DFT (r2SCAN) gives Hf$_2$FeCoRh$_2$Al$_2$ [P$\bar{4}$m2] an elastic modulus c$_{11}$ of 334 GPa, an elastic modulus c$_{12}$ of 111 GPa, an elastic modulus c$_{13}$ of 128 GPa, an elastic modulus c$_{33}$ of 316 GPa, an elastic modulus c$_{44}$ of 113 GPa and an elastic modulus c$_{66}$ of 94.6 GPa. DFT (r2SCAN) gives La$_2$NiRu$_2$ [Immm] an elastic modulus c$_{44}$ of 12.0 GPa, an elastic modulus c$_{55}$ of 14.1 GPa and an elastic modulus c$_{66}$ of 28.4 GPa. DFT (r2SCAN) gives Ca$_4$Ni$_2$RhC$_5$ [C2/m] an elastic modulus c$_{11}$ of 137 GPa, an elastic modulus c$_{12}$ of 36.3 GPa, an elastic modulus c$_{13}$ of 93.5 GPa, an elastic modulus c$_{22}$ of 211 GPa, an elastic modulus c$_{23}$ of 44.2 GPa and an elastic modulus c$_{33}$ of 108 GPa. DFT (r2SCAN) gives Ag$_3$Sc(AsO$_4$)$_2$ [C2/m] an elastic modulus c$_{11}$ of 157 GPa, an elastic modulus c$_{12}$ of 67.3 GPa, an elastic modulus c$_{13}$ of 96.6 GPa, an elastic modulus c$_{22}$ of 159 GPa, an elastic modulus c$_{23}$ of 64.4 GPa and an elastic modulus c$_{33}$ of 131 GPa. DFT (r2SCAN) gives CuZnCr$_4$Se$_8$ [F$\bar{4}$3m] an elastic modulus c$_{11}$ of 115 GPa, an elastic modulus c$_{12}$ of 60.4 GPa and an elastic modulus c$_{44}$ of 30.3 GPa. r2SCAN+rVV10 predicts that CsCu$_2$Sc$_3$Te$_6$ [C2/m] has an elastic modulus c$_{46}$ of -0.4 GPa. DFT (r2SCAN) gives LaAl$_3$Ge$_3$ [R$\bar{3}$] an elastic modulus c$_{11}$ of 135 GPa, an elastic modulus c$_{12}$ of 37.2 GPa, an elastic modulus c$_{13}$ of 30.6 GPa, an elastic modulus c$_{33}$ of 109 GPa, an elastic modulus c$_{44}$ of 36.8 GPa and an elastic modulus c$_{14}$ of 1.7 GPa. DFT (r2SCAN) gives Hf$_4$AlSnN$_2$ [P$\bar{6}$m2] an elastic modulus c$_{11}$ of 293 GPa, an elastic modulus c$_{12}$ of 84.5 GPa, an elastic modulus c$_{13}$ of 113 GPa, an elastic modulus c$_{33}$ of 280 GPa and an elastic modulus c$_{44}$ of 117 GPa. r2SCAN+rVV10 predicts that MgCd7Te8 [F-43m] has an elastic modulus c$_{11}$ of 52.7 GPa, an elastic modulus c$_{12}$ of 36.9 GPa and an elastic modulus c$_{44}$ of 19.2 GPa. r2SCAN+rVV10 predicts that C17H18O3 [P-1] has an elastic modulus c$_{24}$ of 0.0 GPa, an elastic modulus c$_{25}$ of 1.7 GPa, an elastic modulus c$_{26}$ of 1.6 GPa, an elastic modulus c$_{34}$ of -0.6 GPa, an elastic modulus c$_{35}$ of -1.6 GPa and an elastic modulus c$_{36}$ of -1.9 GPa. DFT (r2SCAN) predicts that La$_6$CoRh [R$\bar{3}$] has an elastic modulus c$_{11}$ of 51.1 GPa, an elastic modulus c$_{12}$ of 25.6 GPa, an elastic modulus c$_{13}$ of 22.5 GPa, an elastic modulus c$_{33}$ of 63.0 GPa, an elastic modulus c$_{44}$ of 10.2 GPa and an elastic modulus c$_{14}$ of -1.6 GPa. DFT (r2SCAN) predicts that FeRh$_6$Al$_5$ [Cmmm] has an elastic modulus c$_{44}$ of 122 GPa, an elastic modulus c$_{55}$ of 122 GPa and an elastic modulus c$_{66}$ of 102 GPa. DFT (r2SCAN) gives CaMgIn$_6$ [P4/mmm] an elastic modulus c$_{11}$ of 57.9 GPa, an elastic modulus c$_{12}$ of 34.0 GPa, an elastic modulus c$_{13}$ of 34.3 GPa, an elastic modulus c$_{33}$ of 66.6 GPa, an elastic modulus c$_{44}$ of 14.1 GPa and an elastic modulus c$_{66}$ of 5.4 GPa. r2SCAN+rVV10 gives NaSb [P2$_1$/c] an elastic modulus c$_{11}$ of 37.1 GPa, an elastic modulus c$_{12}$ of 16.0 GPa, an elastic modulus c$_{13}$ of 16.1 GPa, an elastic modulus c$_{22}$ of 48.4 GPa, an elastic modulus c$_{23}$ of 14.3 GPa and an elastic modulus c$_{33}$ of 37.3 GPa. DFT (r2SCAN) gives Sr$_3$Cu$_2$O$_6$ [I4/mmm] an elastic modulus c$_{11}$ of 199 GPa, an elastic modulus c$_{12}$ of 104 GPa, an elastic modulus c$_{13}$ of 63.3 GPa, an elastic modulus c$_{33}$ of 201 GPa, an elastic modulus c$_{44}$ of 53.3 GPa and an elastic modulus c$_{66}$ of 83.4 GPa. DFT (r2SCAN) gives Sc$_4$Si$_2$C [C2/m] an elastic modulus c$_{11}$ of 123 GPa, an elastic modulus c$_{12}$ of 80.9 GPa, an elastic modulus c$_{13}$ of 71.7 GPa, an elastic modulus c$_{22}$ of 157 GPa, an elastic modulus c$_{23}$ of 72.4 GPa and an elastic modulus c$_{33}$ of 208 GPa. DFT (r2SCAN) gives Eu(BF4)2 [C2/m] an elastic modulus c$_{44}$ of 12.2 GPa, an elastic modulus c$_{55}$ of 31.8 GPa, an elastic modulus c$_{66}$ of 23.3 GPa, an elastic modulus c$_{15}$ of 15.7 GPa, an elastic modulus c$_{25}$ of -8.9 GPa and an elastic modulus c$_{35}$ of 2.6 GPa. DFT (r2SCAN) gives Pd$_4$Pt$_5$Ga$_4$ [I4/m] an elastic modulus c$_{16}$ of -4.8 GPa. DFT (r2SCAN) gives AsP2O7 [P1] an elastic modulus c$_{45}$ of 10.2 GPa, an elastic modulus c$_{46}$ of 4.8 GPa and an elastic modulus c$_{56}$ of -8.4 GPa. r2SCAN+U predicts that NiV$_2$(PO$_4$)$_3$ [P$\bar{1}$] has an elastic modulus c$_{24}$ of -7.1 GPa, an elastic modulus c$_{25}$ of -3.0 GPa, an elastic modulus c$_{26}$ of -19.3 GPa, an elastic modulus c$_{34}$ of -11.4 GPa, an elastic modulus c$_{35}$ of -18.1 GPa and an elastic modulus c$_{36}$ of -7.7 GPa. DFT (r2SCAN) predicts that BaAl$_4$O$_7$ [C2/c] has an elastic modulus c$_{11}$ of 169 GPa, an elastic modulus c$_{12}$ of 73.7 GPa, an elastic modulus c$_{13}$ of 65.7 GPa, an elastic modulus c$_{22}$ of 196 GPa, an elastic modulus c$_{23}$ of 56.5 GPa and an elastic modulus c$_{33}$ of 214 GPa. r2SCAN+U gives Zn$_2$TaMoO$_6$ [P2$_1$/m] an elastic modulus c$_{46}$ of -8.1 GPa. DFT (r2SCAN) predicts that Al$_2$CrS$_4$ [P$\bar{1}$] has an elastic modulus c$_{11}$ of 150 GPa, an elastic modulus c$_{12}$ of 49.5 GPa, an elastic modulus c$_{13}$ of 30.8 GPa, an elastic modulus c$_{22}$ of 173 GPa, an elastic modulus c$_{23}$ of 39.9 GPa and an elastic modulus c$_{33}$ of 123 GPa. DFT (r2SCAN) gives Cu$_2$CdSiTe$_2$S$_2$ [Fmm2] an elastic modulus c$_{11}$ of 101 GPa, an elastic modulus c$_{12}$ of 31.5 GPa, an elastic modulus c$_{13}$ of 55.0 GPa, an elastic modulus c$_{22}$ of 112 GPa, an elastic modulus c$_{23}$ of 47.2 GPa and an elastic modulus c$_{33}$ of 81.2 GPa. r2SCAN+rVV10 predicts that SrAg$_2$SnSe$_2$S$_2$ [C2] has an elastic modulus c$_{44}$ of 14.9 GPa, an elastic modulus c$_{55}$ of 8.8 GPa, an elastic modulus c$_{66}$ of 17.1 GPa, an elastic modulus c$_{15}$ of 1.3 GPa, an elastic modulus c$_{25}$ of -3.0 GPa and an elastic modulus c$_{35}$ of 1.0 GPa. DFT (r2SCAN) predicts that Th$_3$PN$_3$ [R$\bar{3}$] has an elastic modulus c$_{15}$ of -7.0 GPa. r2SCAN+rVV10 predicts that La$_4$SbAs$_2$P [P2/m] has an elastic modulus c$_{44}$ of 56.1 GPa, an elastic modulus c$_{55}$ of 55.8 GPa, an elastic modulus c$_{66}$ of 42.3 GPa, an elastic modulus c$_{15}$ of -18.1 GPa, an elastic modulus c$_{25}$ of 18.1 GPa and an elastic modulus c$_{35}$ of 0.3 GPa. DFT (r2SCAN) gives Sc$_3$MnPd$_2$ [Pmmm] an elastic modulus c$_{44}$ of 38.9 GPa, an elastic modulus c$_{55}$ of 46.5 GPa and an elastic modulus c$_{66}$ of 49.1 GPa. DFT (r2SCAN) predicts that Sr$_2$CaSbO$_6$ [P2$_1$/c] has an elastic modulus c$_{11}$ of 187 GPa, an elastic modulus c$_{12}$ of 90.5 GPa, an elastic modulus c$_{13}$ of 73.7 GPa, an elastic modulus c$_{22}$ of 177 GPa, an elastic modulus c$_{23}$ of 67.3 GPa and an elastic modulus c$_{33}$ of 198 GPa. DFT (r2SCAN) predicts that MgPd$_6$Ga [Cmmm] has an elastic modulus c$_{44}$ of 48.0 GPa, an elastic modulus c$_{55}$ of 84.0 GPa and an elastic modulus c$_{66}$ of 76.8 GPa. r2SCAN+rVV10 gives C$_{16}$H$_{14}$IN$_3$O$_2$ [P1] an elastic modulus c$_{45}$ of 1.5 GPa, an elastic modulus c$_{46}$ of 0.2 GPa and an elastic modulus c$_{56}$ of 0.1 GPa. DFT (r2SCAN) predicts that LaYCo$_4$ [Pmmm] has an elastic modulus c$_{44}$ of 37.8 GPa, an elastic modulus c$_{55}$ of 37.8 GPa and an elastic modulus c$_{66}$ of 38.4 GPa.